First-principles data

rev-vdW-DF2 on r²SCAN+rVV10 geometries gives the reaction As-Se + H2 → As-H + H-Se of one molecule with one As-Se bond in As₂Se₃ in the amorphous state (attack at the As of one AsSe3 unit, 2.45 Å bond taken as typical, leaving Se shared by 2 As with a bridging angle of 85°) (remark: not checked against measurements; a learned potential made the glass) an energy of the molecule beside the bond before it reacts (relative to the free gas and the empty glass) of 0.53 eV. r²SCAN on r²SCAN+rVV10 geometries predicts that the reaction W-O + HF → W-F + H-O of one molecule with one W-O bond in WO₃ in the amorphous state (at one 1.71 Å bond picked for a low transition state, with the attacked W bonded to 5 O, and the leaving O to 1 W) (remark: not checked against measurements; a learned potential made the glass; its cells are open ones, with large voids; the search is unsure in glasses with a metal) has an energy of the molecule beside the bond before it reacts (relative to the free gas and the empty glass) of -0.45 eV.